Simulation summary

Formula; Space group; System; Method; Surface energy [J/m2]
Mn₃NiY₄O₁₂; #2; (010) slab; r²SCAN; 1.38
A15 IrV₃; -; (210) slab; r²SCAN; 3.20